Calculations on the reaction AsH2* + H* → AsH* + H2(g) (elimination from an adsorbed fragment; the group's H leaves with the other site's H, and its As atom bonds to that site) at the two atoms of one dimer (Si-AsH2 and Si-H) on otherwise H-passivated Si(001)-2×1 surface (surface supercell of 2.36 nm²) with rev-vdW-DF2//r2SCAN+rVV10 (remark: not checked against measurements; a structure isn't fully relaxed) yield an activation barrier of 2.25 eV and a reverse barrier (from the adsorbed products) of 1.47 eV. With HSE06-D3(BJ)//r2SCAN+rVV10 with a ωB97M-V cluster correction, we obtain for the etch step (*O)3SiF + HCl(g) → (*O)2SiClF + *OH (HCl breaking the Si-O back bond) on amorphous SiO2 with 1.4 free OH per nm² (at the Si that starts bonded to F at 1.58, O at 1.62, O at 1.64 and O at 1.66 Å, whose 1.66 Å bond breaks, 1.45 nm² cell) (remark: r2SCAN+rVV10 missed its lab check on barriers; one patch of a glass that a learned potential made; one site of one small amorphous model; the surface is metastable, as it has a lower form) an activation barrier (from the adsorbed state) of 0.94 eV, a transition-state energy (relative to the separated reactants) of 0.63 eV and a reverse barrier of 1.79 eV. Calculations on the ligand transfer F* + BCl3 → Cl* + BFCl2, which hands Cl to a top Al atom (originally bonded to 4 F and 2 O) on AlOF in the amorphous phase (cell area 1.39 nm²) with r2SCAN+rVV10 (remark: this method missed its lab check on barriers; a lower path may exist; much of the barrier may be the way back from a partly reacted state; one site of one small amorphous model; the barrier may be largely the molecule's release from another site; the starting site has a lower form) yield an activation barrier (from the adsorbed state) of 0.52 eV, a transition-state energy (relative to the separated reactants) of -0.11 eV, a reverse barrier (from the adsorbed products) of 0.83 eV and an overall barrier (largest rise from any state to a later one, desorption included) of 0.67 eV. With r2SCAN+rVV10, we obtain for the etch step (*Ge)2(*SiH)GeH + CF3(g) → (*Ge)2(*SiH)Ge• + CHF3(g) (CF3• taking H) on Si0.5Ge0.5(100)-(2×1), with one H on each dimer atom (1.22 nm² cell) (remark: this method missed its lab check on barriers; no saddle was found; one random arrangement of the alloy; semilocal DFT tends to lower or remove radicals' barriers; the barrier from the intact adsorbed state is unknown) an activation barrier (from the start of the path) of 0.00 eV and an overall barrier (largest rise from any state to a later one, desorption included) of 0.18 eV.